{"compound": "encounter complex in the gas-phase protolytic reaction of WCl5 with CH3CH2OH yielding W(CH3CH2O)Cl4 and HCl", "system": "doublet spin state", "method": "r²SCAN-D4//ωB97X-D3(BJ)", "remark": "not checked against measurements; strong spin-orbit coupling is left out", "enthalpy at 298 K with respect to the infinitely separated reactants [kJ mol⁻¹]": -84.7}
{"compound": "freestanding (0001)-oriented film of wurtzite GaN (P63mc, 7 cation layers thick)", "system": "3 H⁺ on the negative surface balanced by as many OH⁻ on the positive surface, adsorbed in a 35 Å² (2×2) cell", "method": "one-shot HSE06 on r²SCAN+rVV10 orbitals and geometries", "remark": "not checked against measurements; sensitive to the arrangement of H; the k-mesh can miss a band edge", "electron affinity (EA) based on the bulk conduction band edge, on the face with positive polarisation charge [eV]": 2.58, "electron affinity χ of the negatively poled surface, referenced to the bulk conduction band minimum [eV]": 1.62}
{"compound": "single added water, H₂O or 2OH, in amorphous Ga–Zn–O (Ga:Zn = 1:1 at.)", "system": "at a site beside a void where it rests at charge 0 as two hydroxyls, with O bonded to Ga at 1.92 Å, Zn at 2.12 Å, and O bonded to Zn at 2.07 Å, Zn at 2.13 Å, Zn at 2.20 Å, Fermi level at the conduction band minimum, against water vapour", "method": "DD-PBE0", "remark": "a learned potential made the glass; not checked against measurements, and a related check on crystals missed; without dispersion; one site in one model; includes a lasting rearrangement of the glass", "formation energy of the defect in the 0 charge state [eV]": -1.30}
{"compound": "Hf at the Σ13 (320)[001] symmetric tilt grain boundary in fcc Cu", "system": "A = 0.69 nm² per solute", "method": "r2SCAN", "remark": "not checked against measurements", "surface binding energy of the solute relative to a substitutional site in bulk Cu, negative for binding, for the site inherited from the cleaved boundary [eV]": -0.07}
{"compound": "4H-SiC", "space_group": "P63mc, hexagonal", "system": "Ir substitutional on Si (Ir_{Si}), 4H polytype, charge -2, spin 3/2, on the hexagonal site of Si, about C3v symmetry, nucleus: Si with 4 C at 1.83 to 1.90 Å, 3.07 Å from the atom with the most spin, mean of 6 alike", "method": "DD-PBE0 on HSE06 geometries", "atomic spin population (Voronoi partitioning) [electrons]": 0.049}
{"compound": "Zn4SeS3", "space_group": "P-43m, cubic", "system": "B substitutional on Se (B_{Se}), ordered alloy", "method": "HSE06", "remark": "a charge may not be stable; an unsure finite-size correction; the host's gap may be too narrow", "ε(5+/3+) − E_v [eV]": 0.11, "E_c − ε(5+/3+) [eV]": 2.93}
{"compound": "(111)-oriented bixbyite In2O3 with a bare surface", "system": "surface O atom (bonded to 3 In, and to Si of the adsorbate; 0.2 Å above the adsorbate-free surface's top heavy atom) beside reacted SiH2Cl2 (split into ClH2Si (on O) and Cl (on In)), coverage = 0.56/nm2", "method": "PBEsol ΔSCF on r²SCAN+rVV10 geometries", "remark": "its lab check passed, but had no case like this; other products may be lower", "O 1s binding energy (referenced to the vacuum level of the adsorbate-free surface, calibrated to one measured line) [eV]": 536.76, "O 1s core-level shift with respect to the substrate line [eV]": 1.65}
{"compound": "SrO-terminated tetragonal SrTiO3 (001), bare before modification, with 7.4 O/nm² substituted by 2 F each", "system": "A = 1.21 nm² per surface cell", "method": "r²SCAN+rVV10", "remark": "a rebuilt layer, which a real surface needn't reach; from a provisional projection", "initial mean ICOHP of intact Sr–O backbonds, surface Sr later bonded to 6 added F [eV]": -0.55, "post-modification mean ICOHP of surviving back bonds to O at surface Sr bonded to 6 added F [eV]": -0.34}
{"compound": "antipolar orthorhombic (Pbca) Hf0.5Zr0.5O2 with uncompensated vacancies on 1.56% of the O sites", "system": "clamped to the polar phase's (001) plane at 0% biaxial strain, in its own lowest orientation, one quasi-random Hf16Zr16O63 cell", "method": "LDA", "remark": "not checked against measurements", "theoretical band gap (counting any defect levels) [eV]": 1.39}
{"compound": "initially bare Si(100), with buckled dimers (p(2×2)), after adding 13.5 F per nm²", "system": "one impact of a neutral 50 eV Ar atom, incident at 30° from the normal, on a line that passes 1.53 Å from F 1.0 Å above the top and 1.74 Å from F 0.9 Å above the top, slab at 0 K, depths below the host's highest atom, negative above it", "method": "r²SCAN molecular dynamics", "remark": "one trajectory, not a mean", "projectile nearest-neighbour distance after 27 fs [Å]": 1.69, "projectile nearest-neighbour distance after 32.3 fs [Å]": 1.68, "projectile nearest-neighbour distance after 36.2 fs [Å]": 1.51, "projectile nearest-neighbour distance after 74.3 fs [Å]": 2.68, "projectile nearest-neighbour distance after 226.9 fs [Å]": 2.78, "projectile nearest-neighbour distance after 319.3 fs [Å]": 2.37}
{"compound": "β-Si3N4(10-10) with 4.5 NH2 and 4.5 NH per nm²", "system": "C atom (bonded to 3 H and Ga; C-Ga 2.00 Å; one of 2 alike) of intact adsorbed GaMe3, coverage 0.76 per nm²", "method": "r²SCAN ΔSCF on r²SCAN+rVV10 geometries", "remark": "not checked against measurements", "C 1s BE shift relative to C coordinated to 3 H and one Ga in trimethylgallium (TMG) vapor [eV]": -1.93, "initial-state component of the C 1s core-level binding energy shift, referenced to C bonded to 3 H and Ga in isolated gas-phase GaMe3 [eV]": -0.79, "final-state (screening) contribution to the C 1s core-level shift relative to C bonded to 3 H and Ga in gaseous GaMe3 [eV]": -1.14}
{"compound": "Cl elimination from adsorbed SiHCl3 to adsorbed SiHCl2 on Si-terminated NbSi2(10-12) already carrying 9.1 Cl/nm²", "system": "lateral cell area: 1.53 nm²", "method": "harmonic transition-state theory on rev-vdW-DF2", "remark": "this method missed its lab check on clean surfaces' barriers; the surface itself rearranges; the layer rearranges into a lower form than its reference; an adsorbed state may be short-lived; the layer has a lower arrangement that the search missed; counts from the reactant's rearranged layer; the top may be too high, as its layer is in a higher form than the reactant's; the search may have missed a lower arrangement of the layer; may include a further rebuilding of the surface", "log₁₀ of the forward rate constant k_f (s⁻¹) at 200 °C": -11.6, "log₁₀ of the forward rate constant k_f (s⁻¹) at 300 °C": -7.6, "log₁₀ of the forward rate constant k_f (s⁻¹) at 400 °C": -4.8}
{"compound": "amorphous Ga-Zn mixed oxide with a molar Ga-to-Zn ratio of 5:1", "system": "Ga atom (bonded to 5 O; 2.53 Å from the defect) at interstitial H (charge +1; as a hydroxyl; nearest metals Ga at 2.4 Å, Ga at 2.5 Å, Ga at 2.9 Å, Ga at 3.0 Å and Ga at 3.0 Å)", "method": "r2SCAN", "remark": "not checked against measurements; a learned potential made the glass; without the cell's charged background, about 0.2 eV higher per unit of positive charge; with the core hole its sign may differ", "Ga 1s binding energy shift in the initial-state approximation, relative to the Ga mean in the pristine film [eV]": 0.21, "initial-state contribution to the Ga 1s binding energy shift, referenced to the same atom with no defect present [eV]": 0.25}
{"compound": "hydroxylated monoclinic ZrO2(-111), with 4.5 bridging OH per nm²", "system": "Zr atom (bonded to 4 N, and to 2 O of the surface) of intact adsorbed Zr(NMe2)4, coverage 0.75 per nm²", "method": "r²SCAN ΔSCF on r²SCAN+rVV10 geometries", "remark": "not checked against measurements; a bond of the surface opens; less sure for a transition metal in a compound", "core-level Zr 3d5/2 binding-energy shift relative to Zr bonded to 4 N in gaseous Zr(NMe2)4 [eV]": 0.35, "initial-state part of the Zr 3d5/2 shift (relative to Zr bonded to 4 N in gaseous Zr(NMe2)4) [eV]": 1.39, "final-state (screening) part of the Zr 3d5/2 shift (relative to Zr bonded to 4 N in gaseous Zr(NMe2)4) [eV]": -1.04}
{"compound": "rhombohedral LaAlO3", "space_group": "R-3c, rhombohedral", "system": "N substitutional on O (N_{O}), net spin moment: 0 μB for charge +3, 1 μB for charge +2, metastable defect configuration for charge +2", "method": "HSE06", "remark": "it has rearranged away from the named sites; one charge is never the lowest (negative U); such energies were too low in their lab check", "E_abs for electron photoemission to the conduction band from q = +2 (vertical) [eV]": 2.45, "vertical PL energy, valence band hole captured by the defect at q = +2 [eV]": 3.02}
{"compound": "sphalerite ZnTe", "system": "Cl substitutional on Te (Cl_{Te}), +1 charge state, C_3v configuration", "method": "HSE06 at r²SCAN's lattice", "mean Cl–Zn distance over 3 neighbors of the defect Cl atom in a 64-site cell with one k-point [Å]": 2.599}
{"compound": "rearranged form of amorphous HfO2 with F, then modified (added HF: 1.7 per nm²)", "system": "recoil ejection of HfF from the surface, outward-normal kick to the whole HfF group, 4 Hf-F and 1 Hf-O bonds to the surface, Hf 1.84 Å below the highest atom, 1.19 nm² cell, 0 K", "method": "HSE06 on r²SCAN geometries", "remark": "not checked against measurements; a learned potential made the glass", "frozen-geometry removal energy E_rem of neutral HfF [eV]": 20.80}
{"compound": "amorphous In-Ga-Zn-O (In:Ga:Zn = 1:3:2)", "system": "Zn atom (bonded to 5 O; 2.43 Å from the defect) at interstitial H (charge -1; as a hydroxyl; nearest metals Ga at 2.4 Å, Zn at 2.4 Å, In at 2.7 Å, Ga at 3.0 Å and Ga at 3.0 Å)", "method": "HSE06 on r²SCAN geometries", "remark": "such values missed their lab check; a learned potential made the glass; metals trap two of the electrons, and in HSE06 such forms are almost never as stable as charge +1", "⁶⁷Zn quadrupole coupling constant (C_Q) [MHz]": 15.9}
{"compound": "reaction Ru(dmbd)(CO)3* → Ru(CH3C(CH2)C(CH2)CH2)(CO)3* + H* on Ru(10-15) precovered with 11.8 H per nm²", "system": "1.69 nm² cell, dmbd: 2,3-dimethylbutadiene", "method": "rev-vdW-DF2", "remark": "this method missed its lab check on clean surfaces' barriers", "apparent activation barrier, referenced to the gas-phase reactant [eV]": -1.28}
{"compound": "Ge", "space_group": "Fd-3m, cubic", "system": "undissociated screw dislocation with interstitial He at its core,, Burgers vector 1/2⟨110⟩, line along ⟨110⟩, core structure: glide set, reconstructed with a double period, one defect per 16.1 Å of line", "method": "HSE06 on r²SCAN geometries", "remark": "the same calculation in r2SCAN missed its lab check in Si; the clean core has a lower form, which was corrected for; an electronic state is unsure", "defect–dislocation binding energy for q = 0, positive for attraction [eV]": 0.50}
{"compound": "amorphous In-Ga-Zn-O (In:Ga:Zn = 1:3:6)", "system": "O atom (neighbours Zn at 1.95 Å (which has 4 O), Ga at 1.96 Å (3 O), Zn at 1.98 Å (4 O), In at 2.21 Å (5 O); 3.21 Å from the defect) at an O vacancy (charge 0; the missing O was bonded to 1 Ga and 2 Zn; nearest metals Zn at 1.3 Å, Ga at 1.6 Å, Ga at 2.8 Å, Zn at 2.9 Å and Zn at 3.4 Å)", "method": "HSE06 on r²SCAN geometries", "remark": "such values missed their lab check; a learned potential made the glass; the sign means little, as η is near 1", "oxygen-17 quadrupolar coupling C_Q [MHz]": 1.88, "η_Q": 0.94}
{"compound": "gas-phase dissociation TiCl4(thf)⁻ → TiCl4⁻ + THF", "system": "thf: tetrahydrofuran", "method": "ωB97M-V//ωB97X-D3(BJ)", "remark": "not checked against measurements; far from the other functionals", "dissociation energy D_0 [eV]": 0.37}
{"compound": "the aqueous conversion of [Ba(C2HO4)(H2O)7]⁺ (tricapped trigonal prismatic, singlet, ligand bound by 2 carboxyl O, protonated at carboxyl O) to [Ba(C2HO4)(H2O)8]⁺ (tricapped trigonal prismatic, singlet, ligand bound by 1 carboxyl O, protonated at carboxyl O)", "system": "balanced by liquid water; ligand, in any protonation state: oxalate", "method": "ωB97M-V/SMD//B3LYP-D4 with 12 explicit outer waters and a learned potential's vibrations", "remark": "not checked against measurements; unsure by about 10 kJ/mol", "standard Gibbs energy difference (products − reactants) at 25 °C [kJ mol⁻¹]": 12.0}
{"compound": "the first intermediate in the aqueous cleavage of the P-O bond of PO(OH)2-OPO(OH)2 (a cluster model of phosphosilicate glass) by HF with H3O⁺", "system": "3 further explicit waters, etchant at 1 mol/L, its parts already together, associative path; at this point: adduct", "method": "ωB97M-V/SMD//B3LYP-D4", "Wiberg bond order between the central P and the leaving O": 0.40}